{"formula": "triclinic iron tetranitride", "sg": "P-1", "case": "(110) surface, 3.6-Å-thick slab", "xc": "HSEsol", "electron affinity (EA) [eV]": 4.23}
{"formula": "monoclinic americium(II) iodide", "sg": "P21/c", "case": "(001) surface, 11.4-Å-thick slab", "xc": "HISS", "electron affinity (EA) [eV]": 2.19}
{"formula": "monoclinic VSn2S4Se2", "sg": "C2/m", "case": "sheet, 2-layer stack", "xc": "BEEF-vdW", "electron affinity (EA) [eV]": 6.17}
{"formula": "trigonal SrNiTeO6", "sg": "P312", "case": "(11-20) surface, 5.0-Å-thick slab", "xc": "LDA+U+SOC", "electron affinity (EA) [eV]": 7.07}
{"formula": "Pb3S2Se", "sg": "Immm", "case": "(100) surface, 8.4 Å film", "xc": "LAK", "electron affinity (EA) [eV]": 3.09}
{"formula": "trigonal AlBNP", "sg": "P3m1", "case": "(11-20) surface, 7.9-Å-thick slab", "xc": "WC", "electron affinity (EA) [eV]": 3.47}
{"formula": "monoclinic SbSe2", "sg": "C2/m", "case": "sheet, number of layers: 1", "xc": "TASK", "electron affinity (EA) [eV]": 3.38}
{"formula": "monoclinic SbAlTe3", "sg": "P21/m", "case": "(010) surface, 4.0-Å-thick slab", "xc": "r²SCAN", "electron affinity (EA) [eV]": 3.75}